{"compound": "Mg2ZnS2Se", "space_group": "Cmc2_1, No. 36", "method": "HISS", "computed minimum direct energy gap [eV]": 4.285, "hole conductivity effective mass (directional harmonic mean) [mₑ]": 0.653}
{"compound": "Pb4SSe3", "space_group": "C2/m", "system": "(010) surface, 4.3 Å film", "method": "LDA", "computed minimum direct energy gap [eV]": 1.468}
{"compound": "Al3PAs2 (10-10) surface", "space_group": "P6_3mc, No. 186", "system": "film 3.4 angstroms in thickness", "method": "HSEsol", "computed minimum direct energy gap [eV]": 3.349}
{"compound": "CaHe2ZrF6", "space_group": "Fm-3m", "system": "(110) surface, 9.0 Å film", "method": "HSE12", "computed minimum direct energy gap [eV]": 7.878}
{"compound": "Rb2NiSb2 (100) surface", "space_group": "Cmcm, No. 63", "system": "film 7.3 angstroms in thickness", "method": "HSE06", "computed minimum direct energy gap [eV]": 1.675}
{"compound": "Rb2NaRhBr6 (10-10) surface", "space_group": "P-3m1, No. 164", "system": "film 12.7 angstroms in thickness", "method": "HSE12s", "computed minimum direct energy gap [eV]": 3.513}
{"compound": "wurtzite-derived Mg2SbN3 (100) surface", "system": "film 5.1 angstroms in thickness", "method": "HSE12", "computed minimum direct energy gap [eV]": 2.800}
{"compound": "Cd3Se2Te (100) surface", "space_group": "Imm2, No. 44", "system": "film 13.2 angstroms in thickness", "method": "HSE06", "computed minimum direct energy gap [eV]": 1.969}
{"compound": "RbHgBr3 (001) surface", "space_group": "C2/m, No. 12", "system": "film 5.1 angstroms in thickness", "method": "HSE06", "computed minimum direct energy gap [eV]": 4.101}
{"compound": "SrYAgSSe2 (110) surface", "space_group": "Cmcm, No. 63", "system": "film 11.8 angstroms in thickness", "method": "HSE03", "computed minimum direct energy gap [eV]": 2.503}
{"compound": "RbIn4I5", "space_group": "I4/m, No. 87", "method": "PBEsol", "computed minimum direct energy gap [eV]": 1.448}
{"compound": "CoTeI", "space_group": "C2/m, No. 12", "method": "LDA+U", "remark": "doubtful: the gap is so narrow that the bands may be crossed or inverted", "computed minimum direct energy gap [eV]": 0.560}